{"formula": "TiNbGe₄", "sg": "#38", "case": "(010) face, film 3.7 angstroms in thickness", "xc": "PET-OMat-S (machine-learned potential)", "surface formation energy [J m⁻²]": 1.40}
{"formula": "HfSn₃S₈", "sg": "#164", "case": "free-standing 2D crystal, N = 3 layers", "xc": "r2SCAN+rVV10", "ionization potential (IP) [eV]": 7.00}
{"formula": "W₂SeTe₃", "sg": "#156", "case": "neutral vacancy on the Se sublattice, pure-element reservoirs, 24-atom supercell", "xc": "MACE-MPA-0 (machine-learned potential)", "remark": "doubtful: it includes the strain energy of another functional's geometry", "E_form [eV]": 2.95}
{"formula": "SnGeSi₆O₁₆", "sg": "#69", "xc": "PBE", "average electron effective mass [m0]": 0.37}
{"formula": "Cu₂GaAlO₄", "sg": "#164", "case": "ε_biaxial = -3%, strain plane (0001)", "xc": "PBEsol", "a [Å]": 2.824, "c [Å]": 11.50}
{"formula": "CoCuSi₄", "sg": "#166", "case": "(112̄0) face, film 7.8 angstroms in thickness", "xc": "PBEsol", "work function [eV]": 4.59}
{"formula": "TiVTe4", "sg": "P2/m", "case": "sheet, 2 layers", "xc": "r2SCAN+D3(BJ)", "remark": "doubtful", "cleaving energy [J m⁻²]": 0.46}
{"formula": "half-Heusler MgNiBi", "sg": "#216", "case": "(110) face, film 8.9 angstroms in thickness", "xc": "PBE", "calculated band gap [eV]": 0.00}
{"formula": "TlGaTe₂ (thallium gallium telluride)", "sg": "#140", "case": "(101) face, film 10.5 angstroms in thickness", "xc": "HSE06@PBE", "ionization potential (IP) [eV]": 4.91}
{"formula": "CoCO3", "sg": "R-3c", "xc": "SCAN", "largest single-site spin moment (m_max) [μ_B]": 2.708}
{"formula": "RuO2", "sg": "P42/mnm", "case": "P substituting for O, 1 in 16", "xc": "LDA", "DOS within ~0.4 eV of EF [states/eV per atom]": 0.660}
{"formula": "rock-salt SrS", "sg": "Fm-3m", "case": "(110) surface, 4.2 Å film", "xc": "HSE06@PBE", "calculated band gap [eV]": 3.55, "observed": "bulk SrS (Fm-3m): band gap 4.1 eV (298 K)"}
{"formula": "TiNbMn₃Fe", "sg": "#36", "xc": "LDA", "formation energy per atom [eV per atom]": -0.30}
{"formula": "Mg₂CdZn₃S₆", "sg": "#156", "case": "neutral vacancy on the S sublattice (site 6 of 6), pure-element reservoirs, 36-atom supercell", "xc": "PBE+D3(BJ)", "remark": "doubtful: it includes the strain energy of another functional's geometry", "E_form [eV]": 4.06}
{"formula": "InGa2AlSb4", "sg": "Cm", "xc": "SevenNet-l3i5 (machine-learned potential)", "bulk modulus B [GPa]": 34}
{"formula": "Pb₂SSe", "sg": "#123", "case": "neutral antisite Se on the Pb sublattice (next to 4 S and 2 Se), 32-site supercell", "xc": "PBE", "remark": "doubtful: the moment doesn't fit the electron count, so bands are partly filled on this k-mesh", "total spin magnetic moment of the cell [μ_B]": 0.816, "largest single-site spin moment (m_max) [μ_B]": 0.426}